Within PBEsol, HgPbSSe in #156 is found to have an effective mass of electrons of 0.11 m_0.
Within GLLB-SC, a two-dimensional crystal of Sn₃S₄Se₂ (+1.5% biaxial strain in its plane) is found to have a computed minimum direct energy gap of 2.082 eV.
Within LDA, TiNbN₂ in #227 is found to have a N(E) within ~0.4 eV of E_F of 0.441 states/eV per atom.
Within PBE, MgCdSSe in #156 (-0.8% biaxial strain in the (10-10) plane) (remark: without LO-TO splitting) is found to have an ω_max(Γ) of 297 cm^-1.
GaAlNAs in #156 was studied in r2SCAN, where its N(E) within ~0.4 eV of E_F equals 0.086 states/eV per atom.
HfZrNbN₃ in #164 (+1% uniaxial strain along [11-20]) was studied in PET-OMAD-S (machine-learned potential), where its V/N equals 11.2 Å3/atom.
Within HSE06@PBE, Sr2SnZrO6 in P4/mmm is found to have a computed energy gap of 4.37 eV.
Within PBEsol, WMoSi₂C₄ in #156 (+1% biaxial strain in the (0001) plane, other dimensions held) is found to have a ⟨d_NN⟩ of 1.929 Å, a min. W–1NN distance of 2.013 Å and a longest W bond length in the first coordination shell of 2.106 Å.
Within PBE, SiGe in #194 is found to have a Fermi-surface average of v_F of 11.68 10⁵ m/s and a relative total energy (R3m phase taken as zero) of 328.8 meV atom⁻¹.
Within PBE, YGa₂N₃ in #8 (at 5 GPa) is found to have a V/N of 13.5 Å3/atom.
γ-gallium(II) selenide (-3% biaxial strain in the (0001) plane) was studied in PBE+D3(BJ), where its E_strain equals 16.83 meV atom⁻¹ and its half-trace of the in-plane stress tensor (compression negative) equals -3.748 GPa.
Within r2SCAN, Pb3Sn2O7 in Cmcm is found to have a formation energy of -1.52 eV atom⁻¹.
Mg2ZnS2Se in Cm was studied in PET-MAD-S 1.6 (machine-learned potential), where its compression modulus equals 59 GPa.
BaSrHfTiO6 in Pmm2 was studied in LDA, where its V/N equals 12.8 Å3/atom.
Within PBEsol, Ga₂TeS in #69 (remark: doubtful: it includes the strain energy of another functional's geometry) is found to have a formation energy of -0.37 eV atom⁻¹.
A two-dimensional crystal of HfSnS₄ was studied in HSE06@PBE, where its ionisation energy equals 7.22 eV.
Within SevenNet-0 (machine-learned potential), Rb2MoPAs in Immm is found to have a compression modulus of 46 GPa.
Cu₂CoGa in #225 was studied in PET-OMat-S (machine-learned potential), where its formation energy equals 0.04 eV atom⁻¹.
Within PBEsol, MnFe6Pt in P4/mmm (+1% uniaxial strain along [110]) is found to have a ⟨ε_⊥⟩ of -0.348 %.
BFO in #161 (-1% biaxial strain in the (0001) plane) was studied in PBEsol (remark: not the ground state), where its N(E) within ~0.2 eV of E_F equals 0.596 states/eV per atom, its spin polarisation near the Fermi level equals -64.26 %, its highest spin moment of any atom equals 2.740 Bohr magnetons, its E_strain equals 2.113 meV atom⁻¹ and its half-trace of the in-plane stress tensor (compression negative) equals -2.725 GPa. In experiments on unstrained BiFeO3 (R3c), the ordered moment is 3.8 μB (for Fe, approximate).
Within PBEsol, Ga₄Sb₃As in #215 (+2% uniaxial strain along [001], other dimensions held) is found to have a N(E) within ~0.2 eV of E_F of 0.023 states/eV per atom, an E_strain of 2.604 meV atom⁻¹ and a σ (uniaxial, tension positive) of 1.678 GPa.
ZrSi₂O₆ in #21 (-2% uniaxial strain along [100]) was studied in PBE, where its E_strain equals 2.209 meV atom⁻¹ and its σ (uniaxial, tension positive) equals -1.891 GPa.
Within PET-OMat-S (machine-learned potential), Fe₂CoPd₂ in #107 is found to have a polycrystalline shear modulus in the Voigt-Reuss-Hill approximation of 51.30 GPa, an isotropic Young's modulus in the Voigt–Reuss–Hill (VRH) scheme of 139.3 GPa, a second-order elastic constant C11 of 215.8 GPa, a second-order elastic constant C12 of 110.8 GPa, a second-order elastic constant C13 of 157.2 GPa and a second-order elastic constant C33 of 192.5 GPa.
alpha-SnS in Pnma (-1.2% biaxial strain in the (100) plane) was studied in LDA (remark: without LO-TO splitting), where its ω_max(Γ) equals 272 cm^-1.
tetragonal zirconium oxysulfide (-2% uniaxial strain along [110]) was studied in PET-OMAD-S (machine-learned potential) (remark: without LO-TO splitting), where its ω_max(Γ) equals 595 cm^-1.
GeTiO₃ in #148 (-3% biaxial strain in the (0001) plane) was studied in MS2, where its directional harmonic mean hole mass ⟨1/m_h*⟩⁻¹ equals 0.561 m_0.
Within LDA, Y3AlO6 in Cm is found to have a computed minimum direct energy gap of 3.370 eV.
NbMoCN in #156 was studied in PBEsol, where its N(E) within ~0.2 eV of E_F equals 0.297 states/eV per atom.
Within GFN1-xTB (tight binding), Ge7Si in P3m1 (-1.5% uniaxial strain along [11-20]) is found to have an E_strain of 1.531 meV atom⁻¹ and a σ (uniaxial, tension positive) of -1.407 GPa.
Ba₃TaHf₂O₉ in #123 was studied in LDA, where its N(E) within ~0.4 eV of E_F equals 0.146 states/eV per atom.
TiCoGe₂ in #31 was studied in PET-OMat-S (machine-learned potential) (remark: without LO-TO splitting), where its ω_max(Γ) equals 288 cm^-1.
nickel monoboride in #62 was studied in PBEsol, where its formation energy equals -0.30 eV atom⁻¹. When NiB (orthorhombic, Cmcm) is measured, the formation enthalpy is -46.4 kJ/mol, or -0.24 eV/atom (298 K).